bare ruthenium(0001), reaction Ru(dmbd)(CO)3 → C9H9O3Ru* + H* (by C-H scission; Ru(dmbd)(CO)3 = tricarbonyl(2,3-dimethylbutadiene)ruthenium) at a full inhibitor layer of (dimethylamino)trimethylsilane (bound by SiMe3(NMe2) → SiC5H14N* + ½ H2; 1.9 per nm²), surface cell area 1.57 nm² | r2SCAN+rVV10 (remark: the inhibitors move aside, over an unknown barrier) | qB(reacting C, TS) from Bader charge analysis: -0.17 e | qB(reacting H, TS) from Bader charge analysis: -0.08 e